Calculated properties

| crystal | space group | case | theory | remark | r_min(W–Be), charge state q = 0 [angstrom] | r_min(W–Be), charge state q = -2 [angstrom] | r_min(W–Be), charge state q = -4 [angstrom] |
|---|---|---|---|---|---|---|---|
| wurtzite beryllium monoxide | P63mc | W_i defect | r2SCAN meta-GGA | this charge state isn't settled | 2.08 | 2.07 | 1.99 |